| Compound | Symmetry | Functional | Enthalpy of formation [eV per atom] |
|---|---|---|---|
| NaLi2LaP2 | P-3m1 | r2SCAN meta-GGA | -1.09 |